First-principles data

With r²SCAN, we obtain for C12H14N4O6Zn (P-1) (remark: doubtful: it includes the strain energy of another functional's geometry) a formation energy per atom of -0.46 eV per atom.